Computed values

r²SCAN+U gives CaVSi2O6 in C2/c a ΔEf of -3.07 eV/atom.

DFT-r2SCAN predicts that SmMnGaAlGe in P4/nmm has a ΔEf of -0.56 eV/atom.

DFT-r2SCAN gives CsRb2In6 in I4/mmm a ΔEf of -0.22 eV/atom.

r²SCAN+rVV10 predicts that Nb6Mn6BeGe5 in P-62m has a ΔEf of -0.43 eV/atom.

DFT-r2SCAN predicts that Ba2CuInS4 in C222 has a ΔEf of -1.44 eV/atom.

DFT-r2SCAN predicts that Ti2VCN2 in Immm has a ΔEf of -1.45 eV/atom.

DFT-r2SCAN predicts that NbGa3B2 in Amm2 has a ΔEf of -0.33 eV/atom.

r²SCAN+rVV10 gives PbPuTe2 in R-3m a ΔEf of -0.92 eV/atom.

r²SCAN+rVV10 predicts that Bi2Ge2S5 in P21/m has a ΔEf of -0.32 eV/atom.

DFT-r2SCAN gives BaCr2Te4 in Pnma a ΔEf of -0.90 eV/atom.

DFT-r2SCAN predicts that Na4Mg4Pb3 in I-4m2 has a ΔEf of -0.19 eV/atom.

r²SCAN+U gives Cu3NiO6 in R-3 a ΔEf of -0.71 eV/atom.